Calculated properties

According to ωB97X-D3(BJ), the product complex of the gas-phase protolysis Ir(CH2CHCH2)(CO)3 + N2H4 → Ir(NH2NH)(CO)3 + CH3CHCH2 (singlet) has an entropy at 298 K and 1 bar relative to the separated reactants of -164.2 J/(mol K) and a total Hirshfeld charge on the first reactant's atoms of 0.15 e. At the r²SCAN+rVV10 level, HfCp2Me2 adsorbed on amorphous SiO2 with 4.1 OH per nm² (coverage 0.69 per nm², intact) (remark: one small patch, and a learned potential made the glass; the surface is metastable, as it has a lower form) shows a shortest nonbonded distance from adsorbate C to surface H of 2.10 Å and a largest change in Hf-C bond length on adsorption of -0.028 Å. At the r²SCAN+rVV10 level, a surface O atom (bonded to 2 H and 2 Zn; donating an H bond to F, donating an H bond to O; 0.1 Å below the adsorbate-free surface's top heavy atom) beside reacted MoF6 (turned into F6MoO (with O from the slab, on In and Zn)) on a-InGaZnO₄ functionalized with OH at 6.9 groups/nm² (coverage 0.86 per nm²) (remark: one small patch, and a learned potential made the glass; the surface is metastable, as it has a lower form; other products may be lower) shows a shortest bond length O-H of 0.99 Å, a longest bond length O-H of 1.01 Å, a shortest bond length O-Zn of 2.10 Å, a longest bond length O-Zn of 2.23 Å, a hydrogen-bond length from H to its acceptor (donated to O) of 1.64 Å and a hydrogen-bond length from H to its acceptor (donated to F) of 1.65 Å. At the LAK on r²SCAN geometries level, an O atom (bonded to 4 Zn; 3.65 Å from the defect) at an O vacancy holding one H (charge +1; as H on metal; the missing O was bonded to 2 Ga and 1 Zn; nearest metals Zn at 1.9 Å, Ga at 1.9 Å, Ga at 1.9 Å, Ga at 3.2 Å and Ga at 3.4 Å) in amorphous phase of In-Ga-Zn-O with 1:1:4 cation stoichiometry (remark: such values missed their lab check; a learned potential made the glass; the sign means little, as η is near 1) shows a quadrupole coupling C_Q of ¹⁷O of -2.71 MHz. According to RPBE, interstitial H at the 1/2⟨111⟩ edge dislocation in Fe (space group Im-3m) (Burgers vector 1/2⟨111⟩, line along ⟨112⟩, glide plane (110), one defect per 7.0 Å of line) has a distance from H to its nearest atom (at the core) of 1.77 Å, a Löwdin charge of H (at the core) of -0.28 e, a distance of its best site from the core's centre of 2.3 Å and an excess Voronoi volume of its best site in the clean core of 13.4 %. According to r²SCAN with HSE06 band edges, interstitial B in ferroelectric LiNbO3 (space group R3c) (remark: a lower state may be missing; a charge may not be stable; the host's gap is unsure) has a transition level above valence band (+1/-1) of 4.94 eV and a transition level below conduction band (+1/-1) of 0.09 eV. At the optB88-vdW//rev-vdW-DF2 level, CCHNHC adsorbed on Ni(111) (remark: the same calculation in rev-vdW-DF2 missed its lab check) shows a formation energy (against CH4(g), NH3(g) and H2(g)) of 4.14 eV. According to PBE0-D3(BJ)//ωB97X-D3(BJ), the gas-phase dissociation NbCl2 → NbCl + Cl (remark: not checked against measurements) has a bond dissociation energy at 0 K of 4.95 eV. At the r²SCAN+rVV10 level, a 3-atom tantalum cluster supported on hydroxylated α-Al₂O₃(0001) bearing 15.3 bridging OH per square nanometre (lowest flat-lying form) shows a shortest Ta-Ta distance within the cluster of 2.40 Å, a shortest distance to a surface O atom of 2.20 Å, a net Bader charge on the cluster of 0.35 e, a net Hirshfeld spin moment on the cluster of 2.3 μB and an adhesion energy against the free cluster frozen in this shape (positive if bound) of 2.57 eV. According to r²SCAN-D4//ωB97X-D3(BJ), the Sn + OH dissociation channel of the isolated Sn(OH) molecule (remark: not checked against measurements; an atom's spin-orbit lowering may be too small) has a bond dissociation energy at 0 K of 3.72 eV. According to harmonic transition-state theory on optB88-vdW//rev-vdW-DF2, the adsorbed-state dissociation Rh(CH₃NC(CH₃)NCH₂)* → Rh* + CH₃NC(CH₃)NCH₂* on RhAl(110) terminated by both Al and Rh (remark: the same calculation in rev-vdW-DF2 missed its lab check on barriers; an earlier saddle may be higher) has a log10 of the forward rate constant in s⁻¹ (200 °C) of 8.8, a log10 of the forward rate constant in s⁻¹ (300 °C) of 9.4, a log10 of the forward rate constant in s⁻¹ (400 °C) of 9.8 and a log10 of the backward rate constant in s⁻¹ (300 °C, per site at unit coverages) of 9.3. At the PBE0-D3(BJ)//ωB97X-D3(BJ) level, the gas-phase dissociative electron attachment e⁻ + SeEt2 → SeEt + C2H5⁻ (remark: not checked against measurements) shows a thermochemical threshold energy at 0 K of 2.92 eV. At the harmonic transition-state theory on optB88-vdW//rev-vdW-DF2 level, the elementary step Ta(CH₃O)(NH₃)(ad) → Ta(CH₃O)(ad) + NH₃(ad) on ε-TaN(101̄1) terminated by N atoms (remark: the same calculation in rev-vdW-DF2 missed its lab check on barriers) shows a log10 of the forward rate constant in s⁻¹ (200 °C) of 6.3, a log10 of the forward rate constant in s⁻¹ (300 °C) of 7.5, a log10 of the forward rate constant in s⁻¹ (400 °C) of 8.3 and a log10 of the backward rate constant in s⁻¹ (300 °C, per site at unit coverages) of 3.2. According to LAK on r²SCAN geometries, a Ga atom (bonded to 5 O; to 4 O without the defect; 2.45 Å from the defect) at interstitial H (charge -1; as a hydroxyl; nearest metals Zn at 2.3 Å, Ga at 2.4 Å, Ga at 2.4 Å, In at 2.8 Å and In at 3.2 Å) in amorphous In-Ga-Zn oxide (In:Ga:Zn = 1:3:2) (remark: such values missed their lab check; a learned potential made the glass; metals trap two of the electrons, and in HSE06 such forms are almost never as stable as charge +1; includes a lasting rearrangement of the glass; the sign means little, as η is near 1) has a quadrupole coupling C_Q of ⁷¹Ga of -15.8 MHz. According to r²SCAN+rVV10, the reaction Si-H + HBr → Si-Br + H2 of one molecule with one Si-H bond in hydrogenated amorphous silicon nitride (SiN:H) with 20% H (modelled as Si44N62H26) (at one 1.47 Å bond picked as typical, with the attacked Si bonded to 1 H and 3 N, and the leaving H to 1 Si) (remark: this method missed its lab check on reaction energies; the glass is a bond-switching model) has a reaction energy (from the free gas and the empty glass, with the by-product removed to the gas, negative if favourable) of 0.30 eV. At the r²SCAN+rVV10//rev-vdW-DF2 level, the reaction Ta((CH3)3CN)(N(CH3)2)2* → Ta(N(CH3)2)2* + (CH3)3CN* on Si-terminated TaSi2(10-12) (remark: this method puts whole depositions too far uphill) shows a reaction energy (each species adsorbed separately) of -0.15 eV.